Computed values

compound & space group & system & observed & functional & remark & heat of formation [eV per atom] \\
\hline
Ag5LiF6 & P-3m1 & - & - & PW91 & - & -1.40 \\
NaCl-type CuO & - & - & CuO (C2/c): formation enthalpy = -156.1 kJ/mol (298 K) & MACE-MPA-0 (machine-learned potential) & doubtful: it includes the strain energy of another functional's geometry & -0.55 \\
TiMoVN3 & Imm2 & - & - & AM05 & - & -1.25 \\
indium gallium phosphide InGa₂P₃ & R3, no. 146 & - & - & GGA-PBE & - & -0.33 \\
BaAl2HfO6 & R32 & - & - & SevenNet-l3i5+D3(BJ) (machine-learned potential) & - & -2.96 \\
indium gallium arsenide InGaAs₂ & Cm, no. 8 & - & - & GGA-PBE & - & -0.26 \\
beta-quartz GeO₂ & - & - & GeO2 (phase not stated): formation enthalpy = -128.6 kcal/mol, or -1.859 eV/atom (298 K) & PBE+D3 & - & -1.52 \\
lead iodide PbI₂ & - & nanosheet & - & rSCAN & doubtful: it includes the strain energy of another functional's geometry & -0.91 \\